DFT results

formula  space group  system  theory  remark  result
MgHg2S3  Cmc21  mercury antisite on the magnesium site, in the growth that favours it most  r2SCAN+rVV10 with HSE06 band edges  -  defect formation energy ΔHD,q (q = +3, EF = EV) 0.52 eV; defect formation energy ΔHD,q (q = +2, EF = EV) 0.52 eV; defect formation energy ΔHD,q (q = 0, EF = EV) 0.06 eV
lithium niobate-type magnesium titanate  -  titanium vacancy defect  r2SCAN with HSE06 band edges  further charges may be stable  no. of unpaired electrons for defect charge +4 0.00; no. of unpaired electrons for defect charge +3 1; no. of unpaired electrons for defect charge +1 1; no. of unpaired electrons for defect charge 0 0.00; no. of unpaired electrons for defect charge -3 1; no. of unpaired electrons for defect charge -4 0.00